Task: estimate the DFT-PBE result for tetragonal dihafnium silicide (I4/mcm).
Answer: density of states within about 0.2 eV of the Fermi level 0.404 states/eV per atom

Task: estimate the MACE-MPA-0 (machine-learned potential) result for Ta2HfC3 (I4/mmm).
Answer: volume 11.6 Å³ per atom

Task: estimate the DFT-PBEsol result for trigonal TiHf2N3 (P-3m1).
Answer: elastic constant C33 472.1 GPa, elastic constant C44 212.8 GPa, Poisson's ratio (Hill average) 0.240, longitudinal speed of sound in a polycrystal 6.730 km/s, transverse speed of sound in a polycrystal 3.935 km/s and elastic Debye temperature 589.6 K

In the lab, BN (cubic, F-43m) at ambient pressure shows a thermal conductivity of 6 W/(cm K) (polycrystal). In the lab, BN (hexagonal, P63/mmc) at ambient pressure shows a thermal conductivity of 1.7 W/(m K) (polycrystal, along c, 298 K, pyrolytic BN, textured). In the lab, BN (phase not stated) at ambient pressure shows a thermal conductivity of 390 W/(m K) (polycrystal, in the basal plane, 300 K, pyrolytic, 4.4% porosity).
Task: estimate the PET-MAD-S 1.6 (machine-learned potential) result for w-BN (P63mc) (at 3 GPa).
Answer: mean lattice thermal conductivity at 300 K 704.1 W/(m K), lattice thermal conductivity across the c axis at 300 K 713.5 W/(m K), lattice thermal conductivity along the c axis at 300 K 685.4 W/(m K) and mean lattice thermal conductivity at 300 K with a single isotope of each element 1250 W/(m K)

Q: What does DFT-HSE06 give for tetragonal GaAlLi2Te4 (I-4) (remark: doubtful: it includes the strain energy of another functional's geometry)?
A: The energy of mixing from LiGaTe2 and LiAlTe2 in the I-42d structure is 0.493 meV/atom.

In experiments on unstrained ZnO (zincite, P63mc), the electron mobility is 200 cm²/(V s) (lattice mobility).
Q: What does PBEsol on HSE06 bands+SOC give for B3 zinc oxide (+2.4% uniaxial strain along [110])?
A: The electron mobility at 300 K (mean over directions) is 314.8 cm²/(V s), the electron mobility at 300 K (along the stress) is 328.2 cm²/(V s) and the electron mobility at 300 K (across the stress, on average) is 308.1 cm²/(V s).

Q: What does DFT-PBEsol give for hexagonal CuLaSi (P6_3/mmc)?
A: The Drude plasma energy (mean over directions) is 2.481 eV, the Drude plasma energy (in the basal plane) is 2.861 eV, the Drude plasma energy (along c) is 1.446 eV, the resistivity times mean free path, ρλ (mean over directions) is 33.70 10⁻¹⁶ Ω m², the resistivity times mean free path, ρλ (in the basal plane) is 26.90 10⁻¹⁶ Ω m² and the resistivity times mean free path, ρλ (along c) is 68.21 10⁻¹⁶ Ω m².

Task: estimate the PET-OMAD-S (machine-learned potential) result for trigonal InBP2 (P3m1) (remark: without LO-TO splitting).
Answer: highest zone-center phonon frequency 692 cm⁻¹